Q: What does r²SCAN+rVV10 give for BeSeO₄·4H₂O [Cmce]?
A: The mean net atomic charge of Be from Bader analysis is 1.77 e, the mean net atomic charge of H from Bader analysis is 0.66 e, the mean net atomic charge of Se from Bader analysis is 2.99 e and the mean net atomic charge of O from Bader analysis is -1.26 e.

Task: estimate the r²SCAN+rVV10 result for Tl₃ScNp₂Te₆ [C2/m].
Answer: CBM effective mass 1.20 m0